transition-state theory on ωB97M-V//r2SCAN+rVV10 run on methyl-functionalized amorphous SiO₂ (model of SiOCH) with 2.8 Si-CH₃/nm² and 1.4 OH/nm², reaction MeSO3H → O3SMe* + H* (by O-H scission, opening one of the surface's Si-O bonds; MeSO3H = methanesulfonic acid), surface cell area 1.45 nm², p = 10 Pa (remark: r2SCAN+rVV10 missed its lab check on sticking probabilities; one patch of a glass that a learned potential made; the product can fall back, so it assumes a further step that takes 1 s; the slab may have a lower form; with estimated vibrations) finished: log10 of the net rate per site in s⁻¹ at 150 °C, ignoring competing reactions = -19.0, log10 of the net rate per site in s⁻¹ at 250 °C, ignoring competing reactions = -18.1, log10 of the net rate per site in s⁻¹ at 350 °C, ignoring competing reactions = -17.5, log10 of the net rate per site in s⁻¹ at 450 °C, ignoring competing reactions = -17.1
transition-state theory on r2SCAN+rVV10 run on bare W(110), reaction Ru(EtCp)2 → C14H17Ru* + H* (by C-H scission; Ru(EtCp)2 = bis(ethylcyclopentadienyl)ruthenium) at a full inhibitor layer of ethanol (bound by EtOH → C2H5O* + ½ H2; 6.7 per nm²), 1.48 nm² cell, gas at 10 Pa (remark: not checked against measurements; an unconfirmed saddle; assumes that the H is carried off; with estimated vibrations) finished: log10 of the net rate per site in s⁻¹ at 150 °C, ignoring competing reactions = -17.3, log10 of the net rate per site in s⁻¹ at 250 °C, ignoring competing reactions = -14.3, log10 of the net rate per site in s⁻¹ at 350 °C, ignoring competing reactions = -12.3
transition-state theory on ωB97M-V//r2SCAN+rVV10 run on a-Si₃N₄ with an areal density of 4.3 per nm² for NH₂ and 4.3 per nm² for NH, reaction N-H* + Hf(MeCp)2Me(OMe) → N-Hf(MeCp)2Me* + MeOH (Hf(MeCp)2Me(OMe) = methoxo(methyl)bis(methylcyclopentadienyl)hafnium) at a full inhibitor layer of butanal (bound by butanal → C4H8O*; 0.9 per nm²), surface cell area 1.16 nm², p = 10 Pa (remark: not checked against measurements; its edge-sharing tetrahedra may be unusually reactive; one patch of a glass that a learned potential made; the slab has a lower form; with estimated vibrations) finished: log10 of the net rate per site in s⁻¹ at 150 °C, ignoring competing reactions = -4.2, log10 of the net rate per site in s⁻¹ at 250 °C, ignoring competing reactions = -4.2, log10 of the net rate per site in s⁻¹ at 350 °C, ignoring competing reactions = -4.2
transition-state theory on optB88-vdW//r2SCAN+rVV10 run on amorphous Al2O3 with 7.2 OH per nm², reaction Ta(NMe2)5 → Ta(NMe2)4* + NMe2* (Ta(NMe2)5 = pentakis(dimethylamido)tantalum), 1.11 nm² cell, gas at 10 Pa (remark: r2SCAN+rVV10 missed its lab check on sticking probabilities; a higher saddle may lie on the way; a lower path may exist; crowded by its periodic images; includes a rearrangement of the surface; one patch of a glass that a learned potential made; other bonds change too; the slab has a lower form; with estimated vibrations) finished: log10 of the net rate per site in s⁻¹ at 150 °C, ignoring competing reactions = -18.2, log10 of the net rate per site in s⁻¹ at 250 °C, ignoring competing reactions = -14.0, log10 of the net rate per site in s⁻¹ at 350 °C, ignoring competing reactions = -12.3, log10 of the net rate per site in s⁻¹ at 450 °C, ignoring competing reactions = -11.0
transition-state theory on rev-vdW-DF2//r2SCAN+rVV10 run on clean Ru(0001) surface, reaction Ru(EtCp)2 → C14H17Ru* + H* (by C-H scission; Ru(EtCp)2 = bis(ethylcyclopentadienyl)ruthenium) at a full inhibitor layer of benzenethiol (bound by PhSH → C6H5* + S* + ½ H2; 1.9 per nm²), surface cell area 1.57 nm², p = 10 Pa (remark: not checked against measurements; an unconfirmed saddle; the inhibitors move aside, over an unknown barrier; with estimated vibrations) finished: log10 of the net rate per site in s⁻¹ at 150 °C, ignoring competing reactions = -30.1, log10 of the net rate per site in s⁻¹ at 250 °C, ignoring competing reactions = -24.7, log10 of the net rate per site in s⁻¹ at 350 °C, ignoring competing reactions = -20.9
transition-state theory on r2SCAN+rVV10 run on a-HfO₂ (6.7 OH/nm²), reaction [C6H6N]* + MoCl5 → Cl* + [C6H6N]MoCl4 at a full inhibitor layer of aniline (bound by aniline + OH* → C6H6N* + H2O; 4.2 per nm²), surface cell area 1.19 nm², p = 10 Pa (remark: not checked against measurements; from a constrained structure, not a true saddle; one patch of a glass that a learned potential made; the adsorbed precursor is ionized, so this holds only at about one per cell; the separated products may be too high; with estimated vibrations) finished: log10 of the net rate per site in s⁻¹ at 250 °C, ignoring competing reactions = -2.9, log10 of the net rate per site in s⁻¹ at 400 °C, ignoring competing reactions = -2.6, log10 of the net rate per site in s⁻¹ at 550 °C, ignoring competing reactions = -2.5